- Ca2Ge(PO4)2·2H2O in P-1, no. 2: HSE calculated VBM–CBM gap 5.19 eV
- Pt6PdCr in P4/mmm, no. 123: r²SCAN calculated VBM–CBM gap 0.00 eV
- Cu3InTiSe4 in P21/m: HSE calculated VBM–CBM gap 1.84 eV
- Rb2Pb2Ti2O7 in P-3m1: HSE calculated VBM–CBM gap 4.23 eV
- InMgCu2S4 in I-42m, no. 121: r²SCAN calculated VBM–CBM gap 0.00 eV
- Fe2PtAl in F-43m: r²SCAN calculated VBM–CBM gap 0.00 eV
- HgTlLiS2 in C2/m, no. 12: HSE calculated VBM–CBM gap 1.72 eV
- Sn2FeBa3O9 in P-3m1, no. 164: HSE calculated VBM–CBM gap 0.00 eV
- TiMn2Se4 in Cm, no. 8: HSE calculated VBM–CBM gap 0.35 eV
- Na3TaS4 in Fdd2: HSE calculated VBM–CBM gap 3.62 eV
- CeLi8O6 in R-3, no. 148: HSE calculated VBM–CBM gap 4.59 eV
- PdCa2O3 in Immm, no. 71: HSE calculated VBM–CBM gap 2.00 eV